crystal, space group, case, theory, remark, workfunction [eV]
orthorhombic Al₂MgPdPt₂Zr₃(010) surface, #38, 18.6 Å thick film, LDA, -, 4.13
orthorhombic AgCu₆(100) surface, #71, 3.9 Å thick film, LDA, doubtful, 4.46
HfSe₃ (hafnium triselenide), -, "I_Se (3-fold site) in a sheet, substituted fraction x = 1/48", HSE06, -, 5.59
orthorhombic Br₂CuLi₄N(100) surface, #71, 5.5 Å thick film, WC, -, 3.34
Pt3Sn2, Pnma, "(110) surface, 8.9 Å film", r²SCAN, -, 4.73
rhombohedral CHf₂Sb(112̄0) surface, #166, 5.1 Å thick film, SOGGA, -, 4.14
orthorhombic GeMoZr(010) surface, #62, 5.3 Å thick film, r2SCAN+SOC, -, 3.97
Fe3C-type Pt₃Si(001) surface, -, 13.8 Å thick film, GGA-PBEsol, -, 5.04
MgVN2, R-3m, "(10-10) surface, 4.2 Å film", r2SCAN+D3(BJ)-ATM, -, 4.23
Ca3InGa, -, "(001) film, about 8 Å thick ({110} on the underlying tetragonal axes), with Y for the outermost Ca", MS-B86bl, -, 3.32
Y3PtIn3Sn2, -, "(10-10) film, about 13 Å thick (on the ordered crystal's own axes), with Ge for the outermost Sn", GGA-PBEsol, -, 3.34
monoclinic NbS₃Te₃W₂, #8, "atomically thin sheet, 3L", optB86b-vdW, doubtful, 5.09
tetragonal N₅Nb₄(110) surface, #87, 4.8 Å thick film, r²SCAN, -, 3.45
rhombohedral Co₇Ti₆(101̄1) surface, #166, 12.1 Å thick film, r²SCAN, doubtful, 4.02
orthorhombic Al₂GaLaPd(100) surface, #44, 8.6 Å thick film, r²SCAN, -, 3.86
monoclinic CGeSi₂(010) surface, #12, 3.5 Å thick film, r²SCAN, -, 4.81
rhombohedral Al₄IrNiRh₂(101̄0) surface, #166, 6.0 Å thick film, GGA-PBEsol, -, 4.48
Co₃Ge₂Zn₂, -, "film, in (0001) orientation,, ~13 Å thick, indexed on the ordered crystal's axes, outermost Zn replaced by Cd", LDA, -, 3.80
tetragonal BaCuMg(100) surface, #129, 10.8 Å thick film, SG4, -, 2.80
orthorhombic Ag₄Zr(001) surface, #71, 21.8 Å thick film, r²SCAN, -, 3.42
rhombohedral P₂SbSn₄(112̄0) surface, #166, 10.2 Å thick film, GGA-PBEsol, -, 4.35
Ni3Ge4, C2/m, "(001) surface, 9.3 Å film", GGA-PBEsol, -, 4.54
rhombohedral AlLa₂Pd₆(101̄1) surface, #166, 9.6 Å thick film, r²SCAN, -, 3.72
GaY₃Zn₂, -, "film, in (110) orientation,, approximately 8 Å thick", r²SCAN, -, 3.70